{"compound": "triclinic Al16InAg15Te8S24", "space_group": "P1, no. 1", "method": "r2SCANh", "bandgap calculated with spin–orbit coupling (SOC) [eV]": 1.94, "density ρ [g cm⁻³]": 4.37}
{"compound": "monoclinic Hf15PdO32", "space_group": "C2, no. 5", "method": "HSE06", "bandgap calculated with spin–orbit coupling (SOC) [eV]": 3.49}
{"compound": "Li7Sr8Mg3Ga8Al14N31", "space_group": "P1", "method": "HSE06", "bandgap calculated with spin–orbit coupling (SOC) [eV]": 3.48}
{"compound": "triclinic AgSc15O40Se8", "space_group": "P1, no. 1", "method": "HSE06", "bandgap calculated with spin–orbit coupling (SOC) [eV]": 3.27}
{"compound": "Mg7Zn4RuF24", "space_group": "Pmmm", "method": "HSE06", "bandgap calculated with spin–orbit coupling (SOC) [eV]": 3.50}
{"compound": "Cs24Sn7Sb2Te23", "space_group": "P1", "method": "HSEsol", "bandgap calculated with spin–orbit coupling (SOC) [eV]": 0.56, "density ρ [g cm⁻³]": 4.65, "energy above the convex hull of competing phases [meV per atom]": 26}
{"compound": "Gd16NbSi7O40", "space_group": "P1", "method": "HSE06", "bandgap calculated with spin–orbit coupling (SOC) [eV]": 2.38}
{"compound": "monoclinic IrGa15Bi8O36", "space_group": "P2, no. 3", "method": "r2SCANh", "bandgap calculated with spin–orbit coupling (SOC) [eV]": 1.92, "density ρ [g cm⁻³]": 7.42, "energy above the convex hull of competing phases [meV per atom]": 7}
{"compound": "tetragonal Hf5Ge2Si3O20", "space_group": "I-4, no. 82", "method": "HSE06", "bandgap calculated with spin–orbit coupling (SOC) [eV]": 7.00}
{"compound": "monoclinic Ta3Lu2Ba6TlO18", "space_group": "C2/m, no. 12", "method": "HSE06", "bandgap calculated with spin–orbit coupling (SOC) [eV]": 4.27}
{"compound": "monoclinic CdMg8Na7OF23", "space_group": "Pm, no. 6", "method": "HSE06", "bandgap calculated with spin–orbit coupling (SOC) [eV]": 5.30}
{"compound": "Ag12PbMg5Ge6Se24", "space_group": "C2", "method": "HSEsol", "bandgap calculated with spin–orbit coupling (SOC) [eV]": 1.14, "density ρ [g cm⁻³]": 5.36, "energy above the convex hull of competing phases [meV per atom]": 21}
{"compound": "monoclinic RhBa24Sb5I30", "space_group": "C2/m, no. 12", "method": "HSEsol", "bandgap calculated with spin–orbit coupling (SOC) [eV]": 1.83, "density ρ [g cm⁻³]": 4.43, "energy above the convex hull of competing phases [meV per atom]": 28}
{"compound": "triclinic PdMg6Te35O78", "space_group": "P1, no. 1", "method": "HSE06", "bandgap calculated with spin–orbit coupling (SOC) [eV]": 1.92}
{"compound": "cubic OsCa15O16", "space_group": "Im-3m, no. 229", "method": "HSE06", "bandgap calculated with spin–orbit coupling (SOC) [eV]": 3.00}
{"compound": "monoclinic CdAg12Ca5Te12", "space_group": "C2/m, no. 12", "method": "HSEsol", "bandgap calculated with spin–orbit coupling (SOC) [eV]": 0.94, "density ρ [g cm⁻³]": 6.59, "energy above the convex hull of competing phases [meV per atom]": 15}